First-principles data

Crystal  System  Theory  Remark  Result
outward hopping of O at the Sc termination of ScSi(010)  lattice axes ordered c < a < b, the least strongly bound of 5.2 O/nm² adsorbed atoms (3 per cell), the others staying on the surface, from its preferred site 2.15 to 4.3 Å below the surface up to its preferred site in the top 2.15 Å  BEEF-vdW on rescaled rev-vdW-DF2 geometries  not checked against measurements; metastable, as a structure with a displaced host atom lies lower; the saddle leads to a state with a displaced host atom  overall activation energy (no ZPE) 0.75 eV
outward diffusion of O at the Pd(111) surface  the most weakly bound atom of an adsorbed layer of 5.0 O atoms/nm² (3 per cell), with the others left on the surface, from its most stable site 2.15 to 4.3 Å deep to that up to 2.15 Å deep  r2SCAN+rVV10 on rescaled rev-vdW-DF2 geometries  not checked against measurements  overall activation energy (no ZPE) 1.04 eV
near-surface F out-diffusion in W(110)  10.5 F/nm² adlayer (6 per cell), initial state: weakest-bound atom at its most stable site up to 2.15 Å deep, final state: at its most stable surface site, others adsorbed throughout  r2SCAN+rVV10 on rescaled rev-vdW-DF2 geometries  not checked against measurements; the saddle leads to a state with another adatom moved  overall activation energy (no ZPE) 0.12 eV
out-diffusion of B at the tetragonal WSi2(112) surface with Si termination  B areal density 1.2 nm⁻², from the energetically preferred site 2.15–4.3 Å below the surface to that in the top 2.15 Å  RPBE on rescaled rev-vdW-DF2 geometries  not checked against measurements; a lower route may have been missed; the saddle leads to a state with a displaced host atom  overall activation energy (no ZPE) 0.88 eV
hydroxylated α-Al2O3 substrate, (0001) face, bridging OH site density 15.3 nm⁻²  reaction O-H* + MoOCl4 → O-MoOCl3* + HCl (first ligand exchange), in-plane supercell area 1.37 nm²  rev-vdW-DF2//r2SCAN+rVV10  r2SCAN+rVV10 missed its lab check on barriers; a lower path may exist; the path ends above the lowest product, and the step's own rise may be far lower  overall energy barrier including desorption (largest rise from any state to a later one) 0.85 eV
hydroxylated α-cristobalite SiO2(101) (4.9 OH/nm², single silanols)  etch step (*O)3SiF + HCl(g) + H2O(g) → (*O)2SiClF + *OH + H2O(g) (HCl breaking the Si-O back bond, with H2O as the proton's relay), A_cell = 1.63 nm²  HSE06-D3(BJ)//r2SCAN+rVV10  r2SCAN+rVV10 missed its lab check on barriers; a better way to the gas may need less; a higher saddle may lie on the way; a proton is already shared or passed in the adsorbed state  overall energy barrier (largest increase from any state to a subsequent one, including desorption) 2.16 eV
outward diffusion of N at the Al/Ru-terminated RuAl(110) surface  the most weakly bound atom of an adsorbed layer of 5.3 N atoms/nm² (4 per cell), with the others left on the surface, from its most stable site 2.15 to 4.3 Å deep to that up to 2.15 Å deep  r2SCAN+rVV10 on rescaled rev-vdW-DF2 geometries  not checked against measurements; the slab may have a lower magnetic state  overall activation energy (no ZPE) 2.19 eV
H diffusion toward the bulk at the Al-terminated NiAl(100) surface  hydrogen at 1.5 atoms per nm², moving from its lowest energy minimum at depths up to 2.15 Å to its lowest at depths of 2.15 to 4.3 Å  rev-vdW-DF2  not checked against measurements  overall activation energy (no ZPE) 0.42 eV; ΔE_ZPE (transition state minus initial state) -0.02 eV; frequency factor at 300 °C 9.2e+12 s⁻¹
hydroxylated monoclinic HfO2(001), with 7.6 bridging OH per nm²  reaction O-Zr(NMe2)3* + H2O → O-Zr(NMe2)2(OH)* + HNMe2 (co-reactant's ligand exchange; following O-H* + Zr(NMe2)4 → O-Zr(NMe2)3* + HNMe2; the grafted Zr is bonded to two O and one OH of the surface), 1.06 nm² cell  RPBE//r2SCAN+rVV10  r2SCAN+rVV10 missed its lab check on barriers; a higher saddle may lie on the way; a lower path may exist; the barrier may be largely the molecule's release from another site; the path ends above the lowest product, and the step's own rise may be far lower  overall energy barrier including desorption (largest rise from any state to a subsequent one) 0.92 eV
N diffusion into the Cu(110) surface  nitrogen at 1.8 atoms per nm², moving from its lowest energy minimum at depths up to 2.15 Å to its lowest at depths of 2.15 to 4.3 Å  RPBE on rescaled rev-vdW-DF2 geometries  the same calculation in rev-vdW-DF2 missed its lab check; a host atom moved far off its site; a whole plane shifted sideways, so it may depend on the slab's size  overall activation energy (no ZPE) 1.05 eV
NH2/H-terminated AlN(10-10) (one NH2 per surface Al, one H per surface N)  reaction N-H* + N-Ti(NH2)3* → (N)2Ti(NH2)2* + NH3 (condensation; following N-H* + TiCl4 → N-TiCl3* + HCl and then N-TiCl3* + NH3 → N-TiCl2(NH2)* + HCl and then N-TiCl2(NH2)* + NH3 → N-TiCl(NH2)2* + HCl and then N-TiCl(NH2)2* + NH3 → N-Ti(NH2)3* + HCl; the grafted Ti is bonded to one NH and one NH2 of the surface), A_cell = 0.93 nm²  RPBE//r2SCAN+rVV10  not checked against measurements; the path ends above the lowest product, and the step's own rise may be far lower  overall energy barrier including desorption (largest rise from any state to a subsequent one) 0.72 eV
H-covered Si0.5Ge0.5(100) surface (2×1, 1 H on each dimer atom)  etch step (*Ge)2(*SiH)Ge• + F2(g) → (*Ge)2(*SiH)GeF + F(g) (the dangling bond taking F from F2), A_cell = 1.22 nm²  r2SCAN+rVV10  this method missed its lab check on barriers; no saddle was found; one random arrangement of the alloy; other bonds change too; semilocal DFT tends to lower or remove radicals' barriers  overall energy barrier (largest increase from any state to a subsequent one, including desorption) 3.63 eV